Calculated properties

Ru solute diffusion in the bcc Mo lattice by RPBE (remark: the same calculation in r2SCAN missed its lab check) → migration barrier of the Ru_Mo–V_Mo complex 1.09 eV